DFT results

Within r2SCAN, an O atom (bonded to 1 In, 2 Ga and 1 Zn; 3.46 Å from the defect) at interstitial H (charge +1; as a hydroxyl; nearest metals Ga at 2.6 Å, In at 2.6 Å, Zn at 2.6 Å, Zn at 2.9 Å and Ga at 3.2 Å) in amorphous InGaZnO4 (remark: such values missed their lab check; a learned potential made the glass; includes a lasting rearrangement of the glass; the sign means little, as η is near 1) is found to have a ¹⁷O C_Q of -3.06 MHz and an asymmetry η_Q of the quadrupole coupling tensor of 0.94.